crystal	symmetry	system	functional	remark	²⁷Al C_Q [MHz]	atomic spin population (Voronoi partitioning) [electrons]
theta-Al2O3	C2/m, #12	Ga replacing Al adjacent to a vacancy on the Al sublattice, charge -2, spin 1/2, on the Al site with 4 O at a mean 1.77 Å and the Al site with 4 O at a mean 1.77 Å, about C1 symmetry, nucleus: Al with 6 O at 1.84 to 2.05 Å, 1.89 Å from the atom with the most spin	r2SCAN on HSE06 geometries	-	3.79	-0.006
wurtzite AlN	P63mc	O on N's site next to S on N's site, charge +1, spin 1/2, about C1 symmetry, nucleus: Al with 4 N at 1.87 to 1.89 Å, 5.01 Å from the atom with the most spin	DD-PBE0 on HSE06 geometries	this charge is never the stable one	1.58	0.011